1. Nb3Al2C (space group P4132): r²SCAN interband imaginary permittivity ε″ at 3 eV 17, interband imaginary permittivity ε″ at 5 eV 11
2. CaMo<sub>6</sub>Te<sub>6</sub> (space group P-6): r2SCAN+rVV10 interband imaginary permittivity ε″ at 0.5 eV 0.13, interband imaginary permittivity ε″ at 0.75 eV 0.22, interband imaginary permittivity ε″ at 1 eV 2.8, interband imaginary permittivity ε″ at 1.25 eV 7.3, interband imaginary permittivity ε″ at 1.5 eV 8.7, interband imaginary permittivity ε″ at 2 eV 13
3. AgPdS4 (space group P2/c): r²SCAN interband imaginary permittivity ε″ at 0.5 eV 18, interband imaginary permittivity ε″ at 0.75 eV 6.5, interband imaginary permittivity ε″ at 1 eV 3.4, interband imaginary permittivity ε″ at 1.25 eV 3.6, interband imaginary permittivity ε″ at 1.5 eV 7.0, interband imaginary permittivity ε″ at 2 eV 8.3
4. ScPd7Ge2 (space group I4/mmm): r²SCAN interband imaginary permittivity ε″ at 0.5 eV 61, interband imaginary permittivity ε″ at 0.75 eV 31, interband imaginary permittivity ε″ at 1 eV 18, interband imaginary permittivity ε″ at 1.25 eV 20, interband imaginary permittivity ε″ at 1.5 eV 24, interband imaginary permittivity ε″ at 2 eV 25